DFT results

| Crystal | Symmetry | Case | Theory | Remark | Result | expt. |
|---|---|---|---|---|---|---|
| Ir3 Mg1 | Imm2 | under 6 GPa pressure | DFT (LDA) | - | DOS within ~0.2 eV of E_F 0.458 states/eV per atom; ⟨v_F⟩ 5.651 10⁵ m/s | - |
| zinc-blende CdS | F-43m | - | DFT-PBEsol | - | B_0 62 GPa | CdS (P63mc): bulk modulus 61.5 GPa |
| MoPt2-type VPt2 | Immm | under biaxial strain of -1.5% in the (010) plane | DFT-HSE06 | without LO-TO splitting | highest optical phonon frequency at Γ 242 cm⁻¹ | - |
| Bi1 Cd1 P1 Si1 | I212121 | +2.4% axial strain along [010] at fixed cross-section | DFT-PBEsol | - | computed energy gap 0.00 eV | - |
| Ge1 La4 O18 Si1 Ti4 | Cm | - | DFT-PBEsol | - | highest Γ-point phonon frequency of the simulation cell 1008 cm⁻¹ | - |
| TlInRuH6 | P312 | - | DFT-PBEsol | - | B_0 45 GPa | - |
| Ca4SbTe2Cl | I4/mmm | - | DFT (LDA) | doubtful | effective mass of electrons 0.35 m₀ | - |
| Rb2PoI6 | I4/m | - | LAK | - | formation energy from the elements -1.12 eV/atom | - |